First-principles data

Co2NiSi6 [P-3m1, #164], neutral Si-on-Co antisite (SiCo), 36-atom supercell
functional: DFT (PBEsol)
density of states within about 0.4 eV of the Fermi level: 0.226 states/eV per atom